According to r2SCAN, a near-interface In vacancy at HfO2 on In-terminated InAs(001) (cation-terminated InAs(001)/HfO2, lower face, interface 2, 1.0 Å inside the InAs, 2 As + 2 O site coordination) (remark: one site in one model; one charge is only metastable; the defect moves or rebonds away from this site; the same calculation in HSE06 missed its lab check) has a Fermi level position above the InAs VBM where the stable charge state changes between +3 and +2 of 0.27 eV, a Fermi level position above the InAs VBM where the stable charge state changes between +3 and +1 of 0.03 eV, a Fermi level position above the InAs VBM where the stable charge state changes between +2 and +1 of -0.21 eV, a Fermi level position above the InAs VBM where the stable charge state changes between +1 and 0 of 0.70 eV, a Fermi level position above the InAs VBM where the stable charge state changes between +1 and -1 of 0.55 eV and a Fermi level position above the InAs VBM where the stable charge state changes between 0 and -1 of 0.40 eV.